| Crystal | Case | Theory | Remark | Result |
|---|---|---|---|---|
| clean a-Al₂O₃ surface | etch step SF4(g) → F (on 1 Al) + SF3 (on 1 O) (SF4 breaking its S-F bond), cell area 1.11 nm² | HSE06-D3(BJ)//r²SCAN+rVV10 | not checked against measurements; one patch of a glass that a learned potential made | product energy relative to the separated reactants -2.13 eV |
| MoO₂I₂* + Al* → MoO₂I* + AlI* on Mo(111) | - | harmonic transition-state theory on optB88-vdW//rev-vdW-DF2 | the same calculation in rev-vdW-DF2 missed its lab check on barriers; a bond is so stretched that an adsorbate may be little more than its pieces; the barrier may be far too high, as the path may not begin at the reactant's lowest pose | log10(kf/s⁻¹) at 200 °C, per site at unit coverages 1.5; log10(kf/s⁻¹) at 300 °C, per site at unit coverages 3.5; log10(kf/s⁻¹) at 400 °C, per site at unit coverages 4.8 |
| slab model of the tetragonal HfO₂ (110) surface (P42/nmc, free-standing, 6 cation layers) | planes indexed using lattice constants 3.6, 3.6, 5.2 Å, after adsorption of 2 NH₃ on each face of the 26 Å² cell | HSE06 on r²SCAN+rVV10 geometries | not checked against measurements; it may have no barrier to the lower form; sensitive to the arrangement of H; only metastable; the k-mesh can miss a band edge | χ (bulk CBM, two-surface average) -0.04 eV |
| H₃PO₄-facilitated splitting of the Si–N linkage of Si(OH)₃-NHSiF₃ (a molecular model of silicon nitride) by water in aqueous media | 3 added explicit waters, c(etchant) = 1 mol/L, associative path instead of the lowest path located | r²SCAN-D4/SMD//B3LYP-D4 | this method missed its lab check; ωB97M-V's Si-N barriers are far below those from measured etch rates | ΔG‡ at 25 °C (maximum rise in G from the reactants or any prior minimum) 65.8 kJ mol⁻¹ |
| aqueous cleavage of the Si-Sb bond of SiH2(OH)-SbH2 (a cluster model of antimony-doped silicon) by OH⁻ with N(CH3)4⁺ | direct reaction with 1 M pre-associated etchant without forming an adduct, 3 extra explicit solvent waters | ωB97M-V/C-PCM//B3LYP-D4 | this method missed its lab check; the change with temperature is unreliable | log10 of the Eyring rate constant per bond (s⁻¹) at 80 °C and 1 M preassociated etchant 5.9 |
| α-cristobalite SiO₂(101) with 4.9 single Si-OH groups per nm² | reaction O-H* + SbI3 → O-SbI2* + HI (first ligand exchange), 1.63 nm² supercell | RPBE//r²SCAN+rVV10 | not checked against measurements | adsorption energy before reaction (negative if bound) 0.14 eV; ΔE_rxn from the separated reactants to the separated products 1.02 eV; energy of the separated products relative to the separated reactants, at the best site found 0.85 eV; energy of the adsorbed products relative to the separated reactants, before desorption 1.04 eV; desorption energy E_des (gaseous product) -0.01 eV |
| N on the O site near the interface of SiO₂ on Si₃N₄ | site in the amorphous SiO₂ film, 0.3 Å off interface 2, CN = 2 (Si) | DFT-r2SCAN | one site in one model; the same calculation in HSE06 missed its lab check | effective Hubbard correlation energy U of the defect at charge 0 1.89 eV |
| β-Si3N4(0001) with 6.0 NH2 and 6.0 NH per nm² | Hf atom (in a molecule with no bond to the surface; bonded to O and 11 C) of intact adsorbed Hf(MeCp)2Me(OMe), coverage 0.67 per nm² | HSE06 ΔSCF on r²SCAN+rVV10 geometries | not checked against measurements; less sure for a transition metal in a compound | core-level Hf 4f7/2 binding-energy shift (relative to Hf bonded to O and 11 C in gaseous Hf(MeCp)2Me(OMe)) -0.97 eV |